Simulation summary

formula  case  functional  remark  result
clean (110) facet of W  tetrakis(dimethylamido)hafnium adsorbed on a full inhibitor layer of (dimethylamino)dimethyl(3,3,3-trifluoropropyl)silane (bound by SiMe2(C2H4CF3)(NMe2) → SiC6H13NF3* + CH3*; 1.3 per nm²), in-plane cell area 1.48 nm², pressure of the gas 10 Pa  transition-state theory on r²SCAN+rVV10  not checked against measurements; the inhibitors move aside, over an unknown barrier; with estimated vibrations  log10 of the equilibrium fractional coverage by the intact molecule, ignoring reactions (250 °C) -5.3
clean (0001) facet of Ru  bis(cyclopentadienyl)nickel adsorbed on a full inhibitor layer of aniline (bound by aniline → C6H6N* + ½ H2; 1.9 per nm²), less one molecule per cell,, in-plane cell area 1.57 nm², pressure of the gas 10 Pa  transition-state theory on rev-vdW-DF2//r²SCAN+rVV10  not checked against measurements; with estimated vibrations  log10 of the equilibrium fractional coverage by the intact molecule, ignoring reactions (250 °C) 0.0
(101) face of α-cristobalite (SiO₂) bearing 4.9 chlorine atoms per square nanometer  MoCl5 adsorbed, in-plane cell area 1.63 nm², pressure of the gas 10 Pa  transition-state theory on HSE06-D3(BJ)//r²SCAN+rVV10  not checked against measurements  log10 of the equilibrium fractional coverage by the intact molecule, ignoring reactions (250 °C) -8.7
amorphous HfO₂ with 6.7 OH/nm²  tetrakis(ethylmethylamido)hafnium adsorbed on a full inhibitor layer of ethanol (bound by EtOH + OH* → C2H5O* + H2O; 5.9 per nm²), less one molecule per cell,, in-plane cell area 1.19 nm², pressure of the gas 10 Pa  transition-state theory on ωB97M-V//r²SCAN+rVV10  not checked against measurements; crowded by its periodic images; one patch of a glass that a learned potential made; with estimated vibrations  log10 of the equilibrium fractional coverage by the intact molecule, ignoring reactions (250 °C) -6.5
clean (111) facet of Pt  tricarbonyl(trimethylenemethane)ruthenium adsorbed on a full inhibitor layer of pyridine (bound by pyridine → C5H4N* + ½ H2; 4.2 per nm²), in-plane cell area 1.67 nm², pressure of the gas 10 Pa  transition-state theory on rev-vdW-DF2//r²SCAN+rVV10  not checked against measurements; with estimated vibrations  log10 of the equilibrium fractional coverage by the intact molecule, ignoring reactions (250 °C) -10.3
bare Cu(111)  tricarbonyl(trimethylenemethane)ruthenium adsorbed on a full inhibitor layer of octylphosphonic acid (bound by OctPO3H2 → PC8H18O3* + ½ H2; 5.4 per nm²), less one molecule per cell,, 1.48 nm² cell, gas at 10 Pa  transition-state theory on optB88-vdW//r²SCAN+rVV10  not checked against measurements; the reference layer relaxed to a lower form; with estimated vibrations  log10 of the equilibrium fractional coverage by the intact molecule, ignoring reactions (250 °C) -9.4
amorphous WO3 with 4.1 OH per nm² (a model of tungsten's native oxide), carrying the product of O-H* + Ru(acac)3 → O-Ru(acac)2* + Hacac  H2 adsorbed, in-plane cell area 1.46 nm², pressure of the gas 10 Pa  transition-state theory on r²SCAN+rVV10  not checked against measurements; one patch of a glass that a learned potential made; the precursor's own reaction is doubtful  log10 of the equilibrium fractional coverage by the intact molecule, ignoring reactions (250 °C) -8.0
amorphous Al2O3 with 7.2 F per nm²  (1-ethyl-1,4-cyclohexadiene)(ethylbenzene)ruthenium adsorbed, 1.11 nm² cell, gas at 10 Pa  transition-state theory on r²SCAN+rVV10  not checked against measurements; one patch of a glass that a learned potential made; the slab has a lower form  log10 of the equilibrium fractional coverage by the intact molecule, ignoring reactions (250 °C) -1.9
Si(100)-(2×1), with one H on each dimer atom, carrying the product of Si-H* + Ru(C6H6)(chd) → Si-Ru(C6H6)(chd·H)*  H2 adsorbed, in-plane cell area 1.18 nm², pressure of the gas 10 Pa  transition-state theory on optB88-vdW//r²SCAN+rVV10  not checked against measurements  log10 of the equilibrium fractional coverage by the intact molecule, ignoring reactions (250 °C) -7.0
amorphous Si3N4 with 4.3 NH2 and 4.3 NH per nm², carrying the product of N-H* + Ru(cymene)(chd) → N-Ru(cymene)(chd·H)*  H2 adsorbed, in-plane cell area 1.16 nm², pressure of the gas 10 Pa  transition-state theory on HSE06-D3(BJ)//r²SCAN+rVV10  not checked against measurements; one patch of a glass that a learned potential made; the reference surface relaxed to a lower form; the slab has a lower form  log10 of the equilibrium fractional coverage by the intact molecule, ignoring reactions (250 °C) -8.2
bare NiAl(110)  MoO2Cl2 adsorbed on a full inhibitor layer of aniline (bound by aniline → C6H6N* + ½ H2; 4.3 per nm²), less one molecule per cell,, 0.92 nm² cell, gas at 10 Pa  transition-state theory on r²SCAN+rVV10  not checked against measurements; with estimated vibrations  log10 of the equilibrium fractional coverage by the intact molecule, ignoring reactions (400 °C) 0.0
amorphous MoO3 with 4.1 OH per nm² (a model of molybdenum's native oxide), carrying the product of Ru(chd)(CO)3 → Ru(chd)(CO)2* + CO  H2 adsorbed, in-plane cell area 1.46 nm², pressure of the gas 10 Pa  transition-state theory on r²SCAN+rVV10  not checked against measurements; one patch of a glass that a learned potential made; the precursor's own reaction is doubtful  log10 of the equilibrium fractional coverage by the intact molecule, ignoring reactions (250 °C) -8.8
clean (110) facet of Mo  (tert-butylimido)tris(dimethylamido)tantalum adsorbed on a full inhibitor layer of butanethiol (bound by BuSH → C4H9S* + ½ H2; 5.9 per nm²), less one molecule per cell,, in-plane cell area 1.54 nm², pressure of the gas 10 Pa  transition-state theory on optB88-vdW//r²SCAN+rVV10  not checked against measurements; its electronic state is in doubt; with estimated vibrations  log10 of the equilibrium fractional coverage by the intact molecule, ignoring reactions (250 °C) -7.4
amorphous Ta2O5 with 4.7 OH per nm², carrying the product of O-H* + Mo(NMe2)4 → O-Mo(NMe2)3* + HNMe2 (with further changes of bonds)  H2 adsorbed, 1.27 nm² cell, gas at 10 Pa  transition-state theory on optB88-vdW//r²SCAN+rVV10  not checked against measurements; one patch of a glass that a learned potential made; the precursor's own reaction is doubtful; the slab has a lower form  log10 of the equilibrium fractional coverage by the intact molecule, ignoring reactions (250 °C) -7.5
a-TiO₂ with 4.1 OH nm⁻², bearing O-Ru(C₅H₅)(CO)₂* from O-H* + CpRu(CO)2Et → O-Ru(C₅H₅)(CO)₂* + C₂H₆  H2 adsorbed, in-plane cell area 1.46 nm², pressure of the gas 10 Pa  transition-state theory on HSE06-D3(BJ)//r²SCAN+rVV10  not checked against measurements; one patch of a glass that a learned potential made  log10 of the equilibrium fractional coverage by the intact molecule, ignoring reactions (250 °C) -7.7
dimerized Ge(100)-(2×1) surface saturated with one H atom per dimer atom  tetrakis(dimethylamido)hafnium adsorbed, in-plane cell area 1.28 nm², pressure of the gas 10 Pa  transition-state theory on r²SCAN+rVV10  not checked against measurements  log10 of the equilibrium fractional coverage by the intact molecule, ignoring reactions (250 °C) -9.1
TiN(100) (clean surface)  Mo(CO)6 adsorbed on a full inhibitor layer of pivalic acid (bound by tBuCOOH → C5H9O2* + ½ H2; 3.9 per nm²), in-plane cell area 1.78 nm², pressure of the gas 10 Pa  transition-state theory on rev-vdW-DF2//r²SCAN+rVV10  not checked against measurements; its electronic state is in doubt; the reference layer relaxed to a lower form; with estimated vibrations  log10 of the equilibrium fractional coverage by the intact molecule, ignoring reactions (250 °C) -10.2
bare cubic TaN(100), distorted  (2,4-dimethylpentadienyl)(ethylcyclopentadienyl)ruthenium adsorbed, in-plane cell area 1.54 nm², pressure of the gas 10 Pa  transition-state theory on optB88-vdW//r²SCAN+rVV10  not checked against measurements; crowded by its periodic images; its electronic state is in doubt; the adsorbed molecule has a nearly broken bond; the ideal slab's distortion is peculiar to this cell  log10 of the equilibrium fractional coverage by the intact molecule, ignoring reactions (250 °C) 0.0
clean (110) facet of Ta  tricarbonyl(trimethylenemethane)ruthenium adsorbed, in-plane cell area 1.23 nm², pressure of the gas 10 Pa  transition-state theory on r²SCAN+rVV10  the adsorbed molecule has a nearly broken bond  log10 of the equilibrium fractional coverage by the intact molecule, ignoring reactions (250 °C) 0.0
clean C54-TiSi₂(001)  (2,4-dimethylpentadienyl)(ethylcyclopentadienyl)ruthenium adsorbed, in-plane cell area 1.57 nm², pressure of the gas 10 Pa  transition-state theory on r²SCAN+rVV10  not checked against measurements; the adsorbed molecule has a nearly broken bond; the slab has a lower form  log10 of the equilibrium fractional coverage by the intact molecule, ignoring reactions (250 °C) 0.0
clean (111) facet of Ir  (cyclopentadienyl)tris(dimethylamido)hafnium adsorbed, in-plane cell area 1.02 nm², pressure of the gas 10 Pa  transition-state theory on r²SCAN+rVV10  crowded by its periodic images; the adsorbed molecule has a nearly broken bond  log10 of the equilibrium fractional coverage by the intact molecule, ignoring reactions (250 °C) 0.0
hydroxylated (0001) surface of wurtzite ZnO with 5.6 bridging OH groups per nm²  MoO2Cl2 adsorbed on a full inhibitor layer of (dimethylamino)trimethylsilane (bound by SiMe3(NMe2) + H* → SiC3H9* + C2H7N; 2.8 per nm²), in-plane cell area 1.44 nm², pressure of the gas 10 Pa  transition-state theory on r²SCAN+rVV10  not checked against measurements; the polar slab has an unscreened field; with estimated vibrations  log10 of the equilibrium fractional coverage by the intact molecule, ignoring reactions (400 °C) -11.3
Co(0001) slab carrying a complete H adlayer in the fcc hollows  MoO2Cl2 adsorbed, in-plane cell area 0.84 nm², pressure of the gas 10 Pa  transition-state theory on optB88-vdW//r²SCAN+rVV10  not checked against measurements; another reaction may be faster  log10 of the equilibrium fractional coverage by the intact molecule, ignoring reactions (250 °C) -8.1
hydroxylated rutile SnO2(110), with 4.7 terminal OH and 4.7 bridging OH per nm²  Mo(CO)6 adsorbed, 1.29 nm² cell, gas at 10 Pa  transition-state theory on optB88-vdW//r²SCAN+rVV10  not checked against measurements; sensitive to the slab's thickness  log10 of the equilibrium fractional coverage by the intact molecule, ignoring reactions (250 °C) -8.7
model of the native oxide film on cobalt, wurtzite CoO(0001) with bridging OH at a surface density of 5.7 nm⁻²  tetrakis(dimethylamido)hafnium adsorbed on a full inhibitor layer of butylphosphonic acid (bound by BuPO3H2 → PC4H10O3* + H*; 2.8 per nm²), less one molecule per cell,, in-plane cell area 1.40 nm², pressure of the gas 10 Pa  transition-state theory on HSE06-D3(BJ)//r²SCAN+rVV10  not checked against measurements; with estimated vibrations  log10 of the equilibrium fractional coverage by the intact molecule, ignoring reactions (250 °C) -8.5
Si₀.₅Ge₀.₅(100) with OH on each dimer's Si and H on its Ge, on alternate sides of the row  MoCl5 adsorbed, in-plane cell area 1.22 nm², pressure of the gas 10 Pa  transition-state theory on HSE06-D3(BJ)//r²SCAN+rVV10  not checked against measurements; its electronic state is in doubt; one random arrangement of the alloy  log10 of the equilibrium fractional coverage by the intact molecule, ignoring reactions (250 °C) 0.0